Calculated properties

Task: estimate the HSE06 result for Hg substituting for Ga (8-fold site) in Zr5Ga4 (P63/mcm) (1 in 16).
Answer: density of states within about 0.4 eV of the Fermi level 0.673 states/eV per atom

Q: What does GAM give for ScFeO3 (Pnma)?
A: The net moment is 1.0 μB per atom.

Q: What does MACE-MPA-0+D3(BJ) (machine-learned potential) give for ZrS2I2 (No. 12)?
A: The volume is 30 Å³ per atom.

Task: estimate the HSE06 result for a neutral Ge vacancy in Cs2GeI4 (I4/mmm) (35-atom cell) (remark: doubtful: the run may have ended in a false, metastable or unconverged electronic or spin state).
Answer: calculated widest gap near the Fermi level 2.232 eV, net spin moment of the cell 2 μB and largest spin moment on one atom 0.157 μB

Task: estimate the PBEsol result for Ba3NiRu2Ir3As6 (No. 22).
Answer: volume 21 Å³ per atom

Q: What does r2SCAN give for Mg4IrPtSi2 (No. 187)?
A: The lattice constant a is 4.222 Å, the lattice constant c is 8.642 Å, the density is 6.731 g/cm³, the mean distance to the nearest neighbour is 2.624 Å and the shortest distance between two atoms is 2.437 Å.

Q: What does vdW-DF2 give for a (001)-oriented slab of Ca3Mg2In2 (~10 Å thick, indexed on the ordered crystal's axes, outermost Ca replaced by Li)?
A: The density of states within about 0.2 eV of the Fermi level is 0.679 states/eV per atom.

Task: estimate the PBEsol result for CoPt (No. 2).
Answer: density 16.29 g/cm³, mean distance to the nearest neighbour 2.553 Å and mean distance from Co to its 12 nearest neighbours 2.625 Å
Experiment gives CoPt (P4/mmm) a density of 15.5 g/cm³ (permanent magnet grade).

Task: estimate the PBEsol result for a neutral F vacancy (site 2 of 3) in Mn3ZnF8 (C222) (36-atom cell) (remark: not the ground state).
Answer: net spin moment of the cell 44 μB and largest spin moment on one atom 4.377 μB

Task: estimate the MACE-MPA-0 (machine-learned potential) result for YCo2Ge2 (No. 129) (remark: without LO-TO splitting).
Answer: top optical phonon 262 cm⁻¹

Task: estimate the HSE06 result for In3AlN3As (No. 6).
Answer: density of states within about 0.4 eV of the Fermi level 0.063 states/eV per atom

Q: What does r2SCAN give for keatite (SiO2) (No. 96)?
A: The energy of formation is -3.0 eV per atom.
When SiO2 (alpha, P3121) is measured, the formation enthalpy is -910.94 kJ/mol (298 K).